DFT results

[r2SCAN+SOC] Ru4Al3B2 [P4/mmm], Ge substituting for Al (next to 2 Al, 4 B and 8 Ru), 1 in 12: energy of substitution = 2.55 eV
[PBEsol+DMFT] Nb2GaC MAX phase [P63/mmc]: largest long-lived d-shell local moment in the paramagnetic state = 0.098 μ_B, highest instantaneous on-site magnetic moment of the d electrons = 1.692 μ_B
[PBEsol] Na2UF6 [P-3], neutral F vacancy (12-fold site), 36-atom cell, from the pure elements: E_f = 5.13 eV
[r2SCAN] TiSi2 [P3212], bismuth substitutional on silicon, 1 out of 18: electronic density of states near the Fermi level (within about 0.4 eV) = 0.368 states/eV per atom
[PBEsol] NiO2F [C2221], (110) surface, 7.9 Å film: net spin moment = 0.22 Bohr magnetons per atom
[RPA@r2SCAN] Cr4BC [I422]: ΔH_mix relative to Cr2B (I4/mcm) and Cr2C (I4/mcm) = -1.580 meV atom⁻¹
[PBEsol] Fe5Al8 [I-43m], cadmium substitutional on aluminum (12-fold site), 1 out of 16: electronic density of states near the Fermi level (within about 0.4 eV) = 0.526 states/eV per atom, spin polarization near the Fermi level = -44.28 %, cell spin magnetic moment = 15.07 μ_B, maximum local spin moment = 1.873 μ_B
[r2SCAN+SOC] Sc2RuZn4 [P4/nmm], (100) surface, 10.0 Å film: electronic density of states near the Fermi level (within about 0.2 eV) = 0.324 states/eV per atom
[HSE06] Y2IrSi [Amm2], (010) surface, 4.1 Å thick layer: calculated VBM–CBM gap = 0.00 eV
[LDA] MnAl [P4/mmm], hafnium substitutional on manganese, 1 out of 16: electronic density of states near the Fermi level (within about 0.4 eV) = 0.702 states/eV per atom, spin polarization near the Fermi level = -25.07 %, cell spin magnetic moment = 31.78 μ_B, maximum local spin moment = 2.306 μ_B
[optB86b-vdW] Sc2Ir3Zn [P-3m1], (11-20) surface, 13.3 Å thick layer: electronic density of states near the Fermi level (within about 0.2 eV) = 0.551 states/eV per atom
[r2SCAN] Nb4W2RuCu [R-3m], neutral vacancy on the niobium sublattice (next to 3 Cu, 1 Ru and 4 W), supercell of 32 atoms: electronic density of states near the Fermi level (within about 0.4 eV) = 0.591 states/eV per atom
[GW (G₀W₀@r2SCAN)] Sb2Se2Te [R3m], Bi substituting for Sb (next to 6 Se), 1 in 14: calculated widest gap in the density of states around E_F = 0.595 eV, calculated gap between the highest occupied and lowest unoccupied levels = 0.595 eV
[HSEsol] YPtPdIn [F-43m], (110) surface, 7.1 Å thick layer: WF = 3.80 eV
[r2SCAN] SrPt6Ga4 [P-6m2], neutral vacancy on the gallium sublattice (9-fold site), 33-atom host supercell, chemical potentials taken from the elemental phases (remark: doubtful): E_f = 1.80 eV
[r2SCAN] Ca2Zn3 [P4/mbm]: electronic density of states near the Fermi level (within about 0.4 eV) = 0.655 states/eV per atom
[PBEsol] SrRuIrGa2 [I-4m2], (100) surface, 8.5 Å thick layer: electronic density of states near the Fermi level (within about 0.2 eV) = 0.819 states/eV per atom
[r2SCAN+D3(BJ)] rutile VO2 [P42/mnm]: electronic density of states near the Fermi level (within about 0.4 eV) = 0.460 states/eV per atom, spin polarization near the Fermi level = 99.55 %, maximum local spin moment = 0.954 μ_B
[PBEsol] NaTaN2 [I-42d]: static dielectric constant = 10.7
[HSEsol] Cu2Zn3 [Fdd2], (100) surface, 8.7 Å film: electronic density of states near the Fermi level (within about 0.2 eV) = 0.260 states/eV per atom
[r2SCAN] La2YO3 [P-3m1]: a = 3.510 angstrom, lattice constant c = 8.961 angstrom
[N12] Al4CO4 [Cmc21], lead substitutional on aluminum (site 3 of 3), x_Pb = 12.5%: cell spin magnetic moment = 1 μ_B, maximum local spin moment = 0.291 μ_B
[r2SCAN-L] Hf2ZrNbN4 [P-6m2], lead substitutional on zirconium, 1 out of 4: electronic density of states near the Fermi level (within about 0.4 eV) = 0.360 states/eV per atom
[LDA] MgCN2 [R-3m], (10-10) surface, 7.5 Å film (remark: doubtful: it includes the strain energy of another functional's geometry): surface energy per unit area = 1.57 J m-2
[r2SCAN+rVV10] PdCu8 [I4/mmm]: electronic density of states near the Fermi level (within about 0.4 eV) = 0.282 states/eV per atom
[r2SCAN] TiPt9Pd2 [P4/mmm], indium substitutional on palladium, 1 out of 4: energy of substitution = -1.39 eV
[PET-OMat-S (machine-learned potential)] TiRh4Zn2Ga [P4/mmm], neutral zinc-on-gallium antisite defect, 32-atom host supercell, chemical potentials taken from the elemental phases: E_f = 0.64 eV
[HSE06] Ti2InN [R-3m], Sn substituting for In, 1 in 7: energy of substitution = 0.19 eV
[PBEsol] WFe2Pt3 [P4/mmm]: net spin moment = 1.09 Bohr magnetons per atom
[r2SCAN] Zr3GaO [Cmcm], (100) surface, 3.5 Å thick layer: surface energy per unit area = 1.77 J m-2
[PBEsol] Mg3Cu2Zn2P4 [P-3m1], neutral copper-on-zinc antisite defect, supercell of 33 atoms: electronic density of states near the Fermi level (within about 0.4 eV) = 0.113 states/eV per atom
[SCAN+rVV10] VCuAl [P4/nmm] (remark: doubtful: it includes the strain energy of another functional's geometry): E_f = -0.25 eV per atom